{"compound": "reaction CoCp2(g) + Si2H6(g) → CoSi2(s) + 5 C2H2(g) + 3 H2(g)", "method": "optB88-vdW//rev-vdW-DF2", "remark": "this method missed its lab check, putting depositions too far uphill", "electronic energy change of the reaction, ΔE [eV]": 8.20, "reaction free energy at 200 °C with each gas at 1 bar [eV]": 3.61, "reaction free energy at 300 °C with each gas at 1 bar [eV]": 2.76, "reaction free energy at 400 °C with each gas at 1 bar [eV]": 1.90}
{"compound": "reaction Ti(N(CH3)2)3Cp(g) + 2 SiH3N(CH3)2(g) → TiSi2(s) + CpH(g) + 5 CH3NCH2(g) + 5 H2(g)", "method": "RPBE//rev-vdW-DF2", "remark": "this method missed its lab check, putting depositions too far uphill", "electronic energy change of the reaction, ΔE [eV]": 5.44, "reaction free energy at 200 °C with each gas at 1 bar [eV]": -0.70, "reaction free energy at 300 °C with each gas at 1 bar [eV]": -1.78, "reaction free energy at 400 °C with each gas at 1 bar [eV]": -2.87}
{"compound": "the reaction Ni(tmeda)Cl2(g) + chd(g) → Ni(s) + tmeda(g) + C6H6(g) + 2 HCl(g)", "system": "chd: 1,3-cyclohexadiene, tmeda: tetramethylethylenediamine", "method": "optB88-vdW//rev-vdW-DF2", "remark": "this method missed its lab check, putting depositions too far uphill", "electronic energy change of the reaction, ΔE [eV]": 0.61, "reaction free energy at 200 °C with each gas at 1 bar [eV]": -1.12, "reaction free energy at 300 °C with each gas at 1 bar [eV]": -1.42, "reaction free energy at 400 °C with each gas at 1 bar [eV]": -1.72}
{"compound": "reaction Ru(hfac)2(CO)2(g) + 11 HCHO(g) → Ru(s) + 3 C2H4(g) + 17 CO(g) + 12 HF(g)", "system": "hfac: hexafluoroacetylacetonate", "method": "optB88-vdW//rev-vdW-DF2", "remark": "this method missed its lab check, putting depositions too far uphill", "electronic energy change of the reaction, ΔE [eV]": 4.61, "reaction free energy at 200 °C with each gas at 1 bar [eV]": -11.10, "reaction free energy at 300 °C with each gas at 1 bar [eV]": -14.15, "reaction free energy at 400 °C with each gas at 1 bar [eV]": -17.19}
{"compound": "the reaction 1/2 [Cu(iPr-amd)]2(g) + 7/6 AlCl3(g) → Cu(s) + 7/6 AlCl(g) + CH3CH(CH3)NCHCH3(g) + 2/3 CH2CCH2(g) + HCN(g) + 7/3 HCl(g)", "system": "iPr-amd: N,N'-diisopropylacetamidinate", "method": "optB88-vdW//rev-vdW-DF2", "remark": "this method missed its lab check, putting depositions too far uphill", "electronic energy change of the reaction, ΔE [eV]": 7.51, "reaction free energy at 200 °C with each gas at 1 bar [eV]": 3.57, "reaction free energy at 300 °C with each gas at 1 bar [eV]": 2.85, "reaction free energy at 400 °C with each gas at 1 bar [eV]": 2.14}
{"compound": "the reaction Rh(C2H4)2(acac)(g) + 7 NH3(g) → Rh(s) + 7 HCN(g) + 2 CO(g) + 29/2 H2(g)", "system": "acac: acetylacetonate", "method": "optB88-vdW//rev-vdW-DF2", "remark": "this method missed its lab check, putting depositions too far uphill", "electronic energy change of the reaction, ΔE [eV]": 17.10, "reaction free energy at 200 °C with each gas at 1 bar [eV]": 3.84, "reaction free energy at 300 °C with each gas at 1 bar [eV]": 1.78, "reaction free energy at 400 °C with each gas at 1 bar [eV]": -0.31}
{"compound": "net deposition reaction Mo(C₆H₆)₂ (g) + 4 SiHCl₃ (g) -> MoSi₂ (s) + 2 C₆H₆ (g) + 2 SiCl₄ (g) + 4 HCl (g)", "method": "r2SCAN+rVV10//rev-vdW-DF2", "remark": "this method missed its lab check, putting depositions too far uphill", "electronic energy change of the reaction, ΔE [eV]": 0.20}
{"compound": "reaction Co(iPr-amd)2(g) → Co(s) + 2 CH3CN(g) + 5 C2H4(g) + 2 HCN(g) + 3 H2(g)", "system": "iPr-amd: N,N'-diisopropylacetamidinate", "method": "rev-vdW-DF2", "remark": "this method missed its lab check, putting depositions too far uphill", "electronic energy change of the reaction, ΔE [eV]": 9.74, "reaction free energy at 200 °C with each gas at 1 bar [eV]": 0.14, "reaction free energy at 300 °C with each gas at 1 bar [eV]": -1.56, "reaction free energy at 400 °C with each gas at 1 bar [eV]": -3.26}